First-principles data

Rh [Fm-3m, no. 225], self-supporting film (orientation (111), thickness 0.88 nm), [1-21] transport, 4 ML slab, 300 K by PBEsol on rescaled r2SCAN geometries (remark: not checked against measurements) -> ballistic conductance per unit width at E − EF = -0.2 eV 22.2 G₀/nm, ballistic conductance per unit width at E − EF = -0.1 eV 21.5 G₀/nm, ballistic conductance per unit width at E − EF = +0.1 eV 19.9 G₀/nm, ballistic conductance per unit width at E − EF = +0.2 eV 19.8 G₀/nm
TiSi2 [Fddd], free-standing 1.07 nm thick (001) film, with a the shortest axis and c the longest, 5 atomic layers, with 5.1 H atoms/nm² adsorbed in an ordered layer on the top face, 300 K, current along [1-10] by r²SCAN (remark: not checked against measurements) -> conductance per unit width in the ballistic limit 4.43 G₀/nm, area-normalized ballistic conductance 0.322 ×10¹⁵ S/m², ballistic conductance per unit area normalised by its bulk value 0.518, conductivity normalised by its bulk value at the same constant τ 0.282
RhAl [Pm-3m, no. 221], self-supporting film (orientation (110), thickness 1.05 nm), 5-atomic-layer slab, ordered N adsorption on the top side at a coverage of 8 × 10¹⁴ atoms/cm², conduction along [001] at 300 K by PBEsol on rescaled r2SCAN geometries (remark: not checked against measurements; functionals differ widely on its moments) -> ballistic conductance per unit width at E − EF = -0.2 eV 9.71 G₀/nm, ballistic conductance per unit width at E − EF = -0.1 eV 9.21 G₀/nm, ballistic conductance per unit width at E − EF = +0.1 eV 7.32 G₀/nm, ballistic conductance per unit width at E − EF = +0.2 eV 6.69 G₀/nm
PtSi [Pnma, no. 62], self-supporting film (orientation (010), thickness 1.08 nm), [001] transport, 6 ML slab, 300 K by r²SCAN (remark: not checked against measurements) -> conductance per unit width in the ballistic limit 4.83 G₀/nm, area-normalized ballistic conductance 0.345 ×10¹⁵ S/m², ballistic conductance per unit area normalised by its bulk value 0.884, conductivity normalised by its bulk value at the same constant τ 0.519